Computed values

Formula	Space group	Theory	Fermi-level density of states [per eV per atom]
Sr2Rh4PtSn3	P-4m2	r2SCAN	0.36
Y2Ni3Ga4Al	P-4m2	r2SCAN	0.53
Rb5Ce2F12	C2/m	r2SCAN+U	0.57
HfFe2Si2	Pbcm	r2SCAN	0.49